First-principles data

Crystal; Space group; Case; Functional; Remark; Result
Sn6S2SeTe3; Pmmm; -; GGA-PBEsol; -; density of states within about 0.4 eV of the Fermi level 0.146 states/eV per atom
YGeTaO6; P312; (0001) in-plane biaxial strain of -2%; HSE; -; "calculated smallest direct gap 5.500 eV; median energy of the optical transitions 11.06 eV"
Fe4PtPdNi2; Cmmm; at 10 GPa; TASK; -; "density of states within about 0.2 eV of the Fermi level 0.549 states/eV per atom; spin polarisation near the Fermi level -56.34 %; largest spin moment on one atom 3.112 μB"
Fr3RbBrCl3; Amm2; -; r²SCAN; -; "onset of strong absorption (10 per μm) 5.781 eV; reflectance at 589 nm 5.875 %; refractive index at 589 nm 1.640; extinction coefficient at 589 nm 0.000; refractive index at 193 nm 2.011; extinction coefficient at 193 nm 0.293"
PbAgOBr; P4/nmm; at 4 GPa; HSE; -; calculated smallest direct gap 1.557 eV
Al3Fe4Mn; P4/mmm; -2% uniaxial deformation along [001]; GGA-PBEsol; -; "largest spin moment on one atom 1.767 μB; energy relative to the unstrained cell 3.096 meV/atom; uniaxial stress, positive in tension -4.389 GPa"
W3CrO12; I4mm; -; SCAN; -; "reflectance at 589 nm 26.56 %; refractive index at 589 nm 2.746; refractive index at 193 nm 1.145; extinction coefficient at 193 nm 1.656"
HgPt2Ca2; Immm; -; PET-OMat-S (machine-learned potential); without LO-TO splitting; highest zone-center phonon 209 cm⁻¹